Computed values

According to transition-state theory on optB88-vdW//r²SCAN+rVV10 (no better than guessing on published processes), the initial uptake of bis(ethylcyclopentadienyl)ruthenium after the inhibitor benzenethiol (100 Pa; a layer with a one-molecule gap in each cell wherever it stays) on clean Ru(0001) vs. methylated amorphous SiO2 as a proxy for SiOCH, with Si-CH3 and OH densities of 2.8 and 1.4 nm⁻² (precursor at 10 Pa) (remark: r2SCAN+rVV10 missed its lab check on sticking probabilities; first steps on ideal surfaces, not a film's selectivity; one patch of a glass that a learned potential made; the slab may have a lower form; this approach missed its lab check on selectivity; uptake on Ru(0001) may be too high; uptake on SiOCH may be too high) has a log10 of the uptake selectivity for Ru(0001) over SiOCH (ratio of rates) at 250 °C of 14.6 and a log10 of the uptake selectivity for Ru(0001) over SiOCH (ratio of rates) at 350 °C of 11.9.